{"formula": "CsAgCl2", "sg": "I-4m2", "xc": "r²SCAN+rVV10", "density [g/cm3]": 4.35, "signed distance to the hull of all other phases (positive above) [meV/atom]": 31, "cohesive energy (E_coh) [eV per atom]": 3.13}
{"formula": "InPb3S3Br", "sg": "R3m", "xc": "r²SCAN+rVV10", "density [g/cm3]": 6.69, "signed distance to the hull of all other phases (positive above) [meV/atom]": 50, "cohesive energy (E_coh) [eV per atom]": 3.49}
{"formula": "BiAgNa2", "sg": "R3m", "xc": "r²SCAN", "density [g/cm3]": 5.80, "signed distance to the hull of all other phases (positive above) [meV/atom]": 54, "cohesive energy (E_coh) [eV per atom]": 2.14, "DOS(EF) [per eV per atom]": 0.02}
{"formula": "Zr2RhN2", "sg": "I4/mmm", "xc": "GGA-PBEsol", "density [g/cm3]": 8.42, "DOS(EF) [per eV per atom]": 0.29}
{"formula": "Zn4NaN3", "sg": "R-3m", "xc": "r²SCAN", "density [g/cm3]": 5.61, "signed distance to the hull of all other phases (positive above) [meV/atom]": 21, "cohesive energy (E_coh) [eV per atom]": 2.74}
{"formula": "Mo2WRb2O10", "sg": "P2_12_12_1", "xc": "r²SCAN", "density [g/cm3]": 4.90, "signed distance to the hull of all other phases (positive above) [meV/atom]": 18, "cohesive energy (E_coh) [eV per atom]": 5.53}
{"formula": "Mg6Ca2SrN6", "sg": "P-31m", "xc": "r²SCAN", "density [g/cm3]": 3.26, "signed distance to the hull of all other phases (positive above) [meV/atom]": 9, "cohesive energy (E_coh) [eV per atom]": 3.93}
{"formula": "In2KF7", "sg": "Cmmm", "lab value": "In2KF7 (P21/m): density = 4.58 g/cm³ (single crystal, measured density)", "xc": "r²SCAN", "density [g/cm3]": 4.45, "signed distance to the hull of all other phases (positive above) [meV/atom]": -8, "cohesive energy (E_coh) [eV per atom]": 4.06}
{"formula": "AlCoLi2O4", "sg": "R-3m", "xc": "r²SCAN+U", "density [g/cm3]": 4.26, "signed distance to the hull of all other phases (positive above) [meV/atom]": 4}
{"formula": "barium digermanide (BaGe2)", "sg": "P-3m1", "lab value": "BaGe2 (orthorhombic BaSi2 type, Pnma): density = 5.14 g/cm³", "xc": "r²SCAN", "density [g/cm3]": 5.60, "signed distance to the hull of all other phases (positive above) [meV/atom]": 26, "cohesive energy (E_coh) [eV per atom]": 3.87, "DOS(EF) [per eV per atom]": 0.10}
{"formula": "CuK2CsSi4", "sg": "Ama2", "xc": "GGA-PBEsol", "density [g/cm3]": 2.73}
{"formula": "TiCa4N4", "sg": "P-1", "xc": "r²SCAN", "density [g/cm3]": 3.11, "signed distance to the hull of all other phases (positive above) [meV/atom]": -51, "cohesive energy (E_coh) [eV per atom]": 4.93}
{"formula": "AgTcSc2", "sg": "Fm-3m", "xc": "r²SCAN", "density [g/cm3]": 6.83, "signed distance to the hull of all other phases (positive above) [meV/atom]": 71, "cohesive energy (E_coh) [eV per atom]": 4.53, "DOS(EF) [per eV per atom]": 0.46}
{"formula": "LiMgBO3", "sg": "C2/c", "xc": "r²SCAN", "density [g/cm3]": 2.65}
{"formula": "Cu2Sr3S2F4", "sg": "I4/mmm", "xc": "optB86b-vdW", "density [g/cm3]": 4.84, "signed distance to the hull of all other phases (positive above) [meV/atom]": 5}
{"formula": "lead dithiocyanate (Pb(SCN)2)", "sg": "C2/m", "lab value": "Pb(SCN)2 (C2/c): density = 3.82 g/cm³ (given as specific gravity)", "xc": "r²SCAN+rVV10", "density [g/cm3]": 3.96, "cohesive energy (E_coh) [eV per atom]": 4.79}
{"formula": "CaMgTi2N4", "sg": "R-3m", "xc": "r²SCAN", "density [g/cm3]": 4.22, "signed distance to the hull of all other phases (positive above) [meV/atom]": 29, "cohesive energy (E_coh) [eV per atom]": 5.61}
{"formula": "Pd9SrP5", "sg": "P6_3/mmc", "xc": "r²SCAN", "density [g/cm3]": 7.86, "signed distance to the hull of all other phases (positive above) [meV/atom]": 61, "cohesive energy (E_coh) [eV per atom]": 4.29, "DOS(EF) [per eV per atom]": 0.47}
{"formula": "MgPtSn", "sg": "R-3m", "xc": "r²SCAN", "density [g/cm3]": 8.95, "signed distance to the hull of all other phases (positive above) [meV/atom]": 36, "cohesive energy (E_coh) [eV per atom]": 4.25, "DOS(EF) [per eV per atom]": 0.30}
{"formula": "Rh2Nb3Li21Te4", "sg": "P4/nmm", "xc": "r²SCAN", "density [g/cm3]": 3.06, "signed distance to the hull of all other phases (positive above) [meV/atom]": 27, "cohesive energy (E_coh) [eV per atom]": 2.94, "DOS(EF) [per eV per atom]": 0.33}
{"formula": "La2RhBi4", "sg": "P-4m2", "xc": "r²SCAN+rVV10", "density [g/cm3]": 9.59, "signed distance to the hull of all other phases (positive above) [meV/atom]": 80, "cohesive energy (E_coh) [eV per atom]": 4.26, "DOS(EF) [per eV per atom]": 0.82}
{"formula": "Al3ZnPt2", "sg": "Pn-3m", "xc": "r²SCAN+rVV10", "density [g/cm3]": 8.73, "signed distance to the hull of all other phases (positive above) [meV/atom]": 100, "cohesive energy (E_coh) [eV per atom]": 4.97, "DOS(EF) [per eV per atom]": 0.38}
{"formula": "RhScLi2Si2", "sg": "Pmn2_1", "xc": "GGA-PBEsol", "density [g/cm3]": 3.86, "DOS(EF) [per eV per atom]": 0.50}
{"formula": "silver antimony disulfide (AgSbS2)", "sg": "R-3m", "lab value": "AgSbS2 (miargyrite, C2/c): density = 5.25 g/cm³ (specific gravity of mineral)", "xc": "r²SCAN+rVV10", "density [g/cm3]": 5.83, "signed distance to the hull of all other phases (positive above) [meV/atom]": 47, "cohesive energy (E_coh) [eV per atom]": 3.24}